First-principles data

formula; symmetry; theory; formation energy [eV per atom]
C2H8NO3P; P212121, no. 19; r2SCAN+rVV10; -0.8
CeOF; P4/nmm; r2SCAN+U; -4.2